Simulation summary

formula, system, method, remark, result
the reaction cyclo[CH(SiI2)CHCHCHCH]* → cyclo[CH(SiI)CHCHCHCH]* + I* on Si-terminated IrSi(011) (axes b < a < c), -, optB88-vdW//rev-vdW-DF2, the same calculation in rev-vdW-DF2 missed its lab check, activation barrier from the adsorbed reactant 0.11 eV
the reaction CH3C(CH)CHC(CH2)CH3* → CH3C(C)CHC(CH2)CH3* + H* on Ru(0001), -, rev-vdW-DF2, this method missed its lab check, activation barrier from the adsorbed reactant 0.18 eV
"*Co(CH2CHCH) → *Co + *CH2CHCH on CoSi(100), Co/Si-terminated", -, optB88-vdW//rev-vdW-DF2, the same calculation in rev-vdW-DF2 missed its lab check, activation barrier from the adsorbed reactant 1.40 eV
the reaction CH2CNHCH* → CH2CNHC* + H* on Co(0001), -, optB88-vdW//rev-vdW-DF2, the same calculation in rev-vdW-DF2 missed its lab check, activation barrier from the adsorbed reactant 0.63 eV
Al(acac)* → Al* + acac* on the Rh(211) surface, acac: acetylacetonate, r²SCAN+rVV10//rev-vdW-DF2, the same calculation in rev-vdW-DF2 missed its lab check; the slab's lower magnetic state isn't used, activation barrier from the adsorbed reactant 1.75 eV
decomposition of chemisorbed OH into hydrogen and oxygen adatoms on Ir(111) pre-covered with 9.7 oxygen atoms per nm², lateral cell area: 1.03 nm², optB88-vdW//rev-vdW-DF2, "the same calculation in rev-vdW-DF2 missed its lab check on clean surfaces' barriers; the layer rearranges into a higher form than its reference, and a lower one may exist; the barrier may be too high, as the path starts above the reactants' lowest state; the search may have missed a lower arrangement of the layer", activation barrier from the adsorbed reactant 1.75 eV; reverse activation barrier from the separately adsorbed products 0.82 eV
elementary step SiClI2* → SiI2* + Cl* at the Co/Si-terminated (110) surface of CoSi2, -, optB88-vdW//rev-vdW-DF2, the same calculation in rev-vdW-DF2 missed its lab check, activation barrier from the adsorbed reactant 0.38 eV
BN* dissociation to B* and N* on the Mo(321) surface, -, RPBE//rev-vdW-DF2, -, activation barrier from the adsorbed reactant 1.52 eV
reaction Ni(EtCp)2* → Ni(cyclo[C(CHCH3)CHCHCHCH])(EtCp)* + H* on Al/Ni-terminated NiAl(110) precovered with 12.2 Al per nm², lateral cell area: 1.64 nm², r²SCAN+rVV10//rev-vdW-DF2, the same calculation in rev-vdW-DF2 missed its lab check on clean surfaces' barriers, activation barrier from the adsorbed reactant 1.04 eV; energy of the transition state relative to the gas-phase reactant -0.33 eV
the reaction Ti(CH3)Cl3* → TiCl3* + CH3* on Si-terminated C49-TiSi2(021) (axes a < c < b), -, optB88-vdW//rev-vdW-DF2, the same calculation in rev-vdW-DF2 missed its lab check; DFT didn't follow the whole path, activation barrier from the adsorbed reactant 0.53 eV; energy of the transition state relative to the gas-phase reactant -0.04 eV
reaction Al(CH3CH(CH2)CH3)* → Al* + CH3CH(CH2)CH3* on Al/Rh-terminated RhAl(110), -, RPBE//rev-vdW-DF2, -, activation barrier from the adsorbed reactant 1.87 eV
surface reaction SiH3CH3* → SiH2CH3* + H* on the Si-terminated MnP-type RhSi(011) surface (axes b < a < c), -, RPBE//rev-vdW-DF2, "the reactant is unbound in this method, so this means little", activation barrier from the adsorbed reactant 0.03 eV
the reaction MoO2Br* → MoO2* + Br* on Mo/N-terminated β-Mo2N(001), -, optB88-vdW//rev-vdW-DF2, "the same calculation in rev-vdW-DF2 missed its lab check; the barrier may be too low, as DFT didn't follow the whole path", activation barrier from the adsorbed reactant 0.58 eV
reaction TaH3(Cp)* → TaH3* + (Cp)* on N-terminated ε-TaN(10-11), -, r²SCAN+rVV10//rev-vdW-DF2, the same calculation in rev-vdW-DF2 missed its lab check; a much lower path may exist; DFT didn't follow the whole path, activation barrier from the adsorbed reactant 1.91 eV
elementary step TiI* → Ti* + I* on the (100) surface of TiN with mixed N/Ti termination, -, r²SCAN+rVV10//rev-vdW-DF2, the same calculation in rev-vdW-DF2 missed its lab check; the top lies below the separated reactants or products, activation barrier from the adsorbed reactant 1.10 eV
reaction Al(EtCp)Cl2* → Al(EtCp)Cl* + Cl* on Al-terminated RuAl(100), -, rev-vdW-DF2, this method missed its lab check; the saddle has no imaginary mode on a rigid slab; the top lies below the separated reactants or products, activation barrier from the adsorbed reactant 0.36 eV; energy of the transition state relative to the gas-phase reactant -2.13 eV
CH2CHC(a) → CHCHC(a) + H(a) on the Si-terminated (10-12) face of TaSi2, -, rev-vdW-DF2, this method missed its lab check; the surface itself rearranges, activation barrier from the adsorbed reactant 0.61 eV
elementary step Al(C2H5)Cl2* → Al(C2H5)Cl* + Cl* at the Al/Ir-terminated (110) surface of IrAl, -, r²SCAN+rVV10//rev-vdW-DF2, the same calculation in rev-vdW-DF2 missed its lab check, activation barrier from the adsorbed reactant 0.25 eV; energy of the transition state relative to the gas-phase reactant -2.02 eV
bond cleavage in adsorbed SiHCl yielding SiCl* + H* on the Mo/Si termination of tetragonal MoSi2(110), -, RPBE//rev-vdW-DF2, "the path may rise further; the barrier may be far too high, as the path may not begin at the reactant's lowest pose; only an estimate, as no saddle converged", activation barrier from the adsorbed reactant 0.52 eV
reaction NiCp(NO)* → Ni(Cp)* + NO* on Si-terminated NiSi2(111), -, rev-vdW-DF2, this method missed its lab check, activation barrier from the adsorbed reactant 0.45 eV; energy of the transition state relative to the gas-phase reactant -1.09 eV
the reaction SiF2* → SiF* + F* on W(110), -, rev-vdW-DF2, this method missed its lab check, activation barrier from the adsorbed reactant 0.18 eV; energy of the transition state relative to the gas-phase reactant -2.31 eV
Al(CH3)2F* → Al(CH3)F* + CH3* on Al-terminated Al3Ta(110), -, optB88-vdW//rev-vdW-DF2, the same calculation in rev-vdW-DF2 missed its lab check; the saddle has no imaginary mode on a rigid slab, activation barrier from the adsorbed reactant 0.49 eV; energy of the transition state relative to the gas-phase reactant -1.05 eV
surface reaction cyclo[CH(SiI)CHCHCHCH]* → (C5H5)* + SiI* over the Ni/Si-terminated (111) plane of NiSi, -, rev-vdW-DF2, "this method missed its lab check; the barrier may be too low, as DFT didn't follow the whole path", activation barrier from the adsorbed reactant 0.59 eV
surface reaction SiH3Cl(a) → SiH2Cl(a) + H(a) on the Si termination of HfSi(210) (unit cell axes b < c < a), -, optB88-vdW//rev-vdW-DF2, the same calculation in rev-vdW-DF2 missed its lab check; it probably has a faster way to split, activation barrier from the adsorbed reactant 0.24 eV; energy of the transition state relative to the gas-phase reactant -1.26 eV
reaction NbH2(Cp)* → NbH2* + (Cp)* on Si-terminated NbSi2(10-12), -, RPBE//rev-vdW-DF2, "the surface itself rearranges; the path may rise further; only an estimate, as no saddle converged; further bonds break past the saddle", activation barrier from the adsorbed reactant 3.31 eV
the reaction Al(CH3CH(CH2)CH3)2(iPr-amd)* → Al(CH3CH(CH2)CH3)2* + iPr-amd* on Al-terminated θ-CuAl2(001), "iPr-amd: N,N'-diisopropylacetamidinate", optB88-vdW//rev-vdW-DF2, the same calculation in rev-vdW-DF2 missed its lab check, activation barrier from the adsorbed reactant 0.35 eV; energy of the transition state relative to the gas-phase reactant -0.98 eV
MoOI3(a) → MoI3(a) + O(a) on the Si-terminated (110) face of Mo3Si, -, rev-vdW-DF2, this method missed its lab check, activation barrier from the adsorbed reactant 0.74 eV
SiHF3* → SiF3* + H* step on ruthenium/silicon-terminated CsCl-type RuSi(110), -, RPBE//rev-vdW-DF2, "a pose with a barely broken bond is lower; the path may rise further; it probably has a faster way to split; only an estimate, as no saddle converged; the reactant is unbound in this method, so this means little; the top lies below the separated reactants or products", activation barrier from the adsorbed reactant -0.04 eV
elementary step CH2CHCH2* → CH2CHCH* + H* at the Al/Co-terminated (110) surface of CoAl, -, RPBE//rev-vdW-DF2, -, activation barrier from the adsorbed reactant 0.68 eV
the reaction CH3F* → CH3* + F* on Al-terminated γ-TiAl(110), -, optB88-vdW//rev-vdW-DF2, the same calculation in rev-vdW-DF2 missed its lab check; the program warned about an electronic state, activation barrier from the adsorbed reactant 0.50 eV; energy of the transition state relative to the gas-phase reactant 0.19 eV
the reaction ScCl3* → ScCl2* + Cl* on Al/Sc-terminated Al3Sc(111) precovered with 10.3 Sc per nm², 1.16 nm² cell, RPBE//rev-vdW-DF2, it may split as it lands, activation barrier from the adsorbed reactant 0.60 eV